First-principles data

compound & space group & system & method & result \\
\hline
Nb2O5 & P-1 & at 8 GPa & rev-vdW-DF2 & harmonic mean of the directional hole effective masses 1.046 m0 \\
Ti$_{3}$Te & Pm-3n & - & PET-MAD-S 1.6 (machine-learned potential) & incompressibility 119 GPa \\